| formula | symmetry | functional | result |
|---|---|---|---|
| Ti5In2Sn | I4/mmm | r2SCAN | photon-energy span of the hyperbolic band 0.00 eV; CIELAB chroma C*_ab 4; lightness L* 77; a* (redness/greenness) 1; CIE 1976 colour parameter b* 4; lowest principal plasma energy 1.47 eV |
| In2BiAs | I-42d | r2SCAN+rVV10, with independent particles | k (film, λ = 193 nm) 2.12; thin-film refractive index (n) at λ = 193 nm 0.93 |
| LiPd3In4 | R-3m | r2SCAN | incompressibility 102 GPa |
| TaNb4C5 | Immm | Ziman's formula (on r2SCAN's electron-phonon coupling, with PBEsol's spin-orbit correction) | d ln ρ_e-ph/dT at room temperature (r2SCAN, SOC-corrected where applicable) 0.398 % per K |